{"compound": "Sn in bcc Mo at the Σ = 3 symmetric tilt boundary, GB plane (111), rotation axis [1-10]", "system": "replacing the most tightly squeezed molybdenum atom, one solute atom for every 0.69 nm²", "method": "r2SCAN", "remark": "this method missed its lab check", "segregation energy from a substitutional site in bulk Mo (negative if bound) [eV]": -0.22}